cubic Cu4Al in No. 198 by r2SCAN meta-GGA -> adsorption energy of S by r2SCAN -1.939 eV
orthorhombic SrGd2BeO5(120) surface in No. 62 by r2SCAN meta-GGA -> surface energy 1.08 J/m2
trigonal RbP3O8 in No. 147 by r2SCAN meta-GGA -> volume 13.0 Å³/atom
monoclinic Sr2ScSbO6 by DD-RSH-CAM with spin-orbit coupling -> computed excess of the least direct gap over the band gap by DD-RSH-CAM 0.00 eV
tetragonal SrRh4Zn8(110) surface in No. 139 by r2SCAN meta-GGA -> surface energy 1.36 J/m2
orthorhombic YNbN2 in No. 62 by r2SCAN meta-GGA -> density 6.92 g/cm³, energy above competing phases 40 meV/atom, cohesive energy 6.64 eV/atom, states at Fermi level 0.21 per eV per atom
trigonal Sc15In32SbO72 in No. 143, gap: HSE06 by the Bethe-Salpeter equation (on r²SCAN's bands) -> binding energy of the lowest singlet exciton by the Bethe-Salpeter equation 0.303 eV
orthorhombic Ca3Zn2Sn3(010) surface in No. 63 by r2SCAN meta-GGA (remark: on (010), nearest to Ca and Sn) -> barrier to splitting adsorbed H2O in r2SCAN 0.52 eV, energy of H2O's fragments side by side in r2SCAN -1.15 eV, transition-state energy for splitting H2O in r2SCAN -0.357 eV
CuGaSnS4 in I-4 by r2SCAN meta-GGA -> net magnetic moment 0.00 μB/atom
tetragonal BeGeP2 in No. 122 by r²SCAN+rVV10 -> volume 17.4 Å³/atom
orthorhombic BiSc3Te2(100) surface in No. 63 by DFT (PBEsol) -> surface energy 0.83 J/m2
tetragonal La4SbTe7(001) surface in No. 115 by r2SCAN meta-GGA (remark: on the first side of (001), O next to La, H to Te) -> barrier to splitting adsorbed H2O in r2SCAN 1.41 eV, barrier to splitting gaseous H2O in r2SCAN 0.62 eV, energy of H2O's fragments side by side in r2SCAN 0.41 eV, transition-state energy for splitting H2O in r2SCAN 0.622 eV